First-principles data

formula; symmetry; functional; shear modulus (Hill average) [GPa]; Young's modulus (Hill average) [GPa]; elastic constant C11 [GPa]; elastic constant C12 [GPa]; elastic constant C44 [GPa]; Poisson's ratio (Hill average)
Sr8N4O; F-43m; MACE-MPA-0+D3(BJ) (machine-learned potential); 20.95; 54.58; 65.03; 36.70; 27.22; 0.303